Computed values

Crystal	Case	Functional	Remark	Gibbs energy with respect to the infinitely separated reactants of the intermediate with the bond intact and a new group other than water coordinated to the metal at 25 °C [kJ/mol]	ΔG of the product complex vs. separated reactants (25 °C) [kJ/mol]
breaking of the V-O bond in a cluster model of V2O5, VO(OH)2-OVO(OH)2, on reaction with F⁻ in the aqueous phase	3 further explicit waters, etchant at 1 mol/L, a path on which the metal first binds the new group	ωB97M-V/SMD//B3LYP-D4	this method missed its lab check; includes the metal's uptake of water; the metal may hold too few waters; forms with a further bridge, which can be much lower, were left out	-21.6	2.7